Calculated properties

RPBE on rescaled r2SCAN geometries predicts that Br_i in RuSi in Pm-3m, No. 221 (minimum-energy configuration, Br uptake from Br2 gas) (remark: not checked against measurements; the small cell strains the interstitial, raising its energy) has an E_sol (no ZPE) of 10.32 eV and an energy of dissolution (r2SCAN ZPVE included) of 10.35 eV.
RPBE on r2SCAN geometries predicts that Hf_W in W2N in I41/amd, No. 141 (remark: not checked against measurements; the host's order may not be its lowest) has a heat of solution of hafnium (references: bulk Hf and bulk W) of -2.14 eV.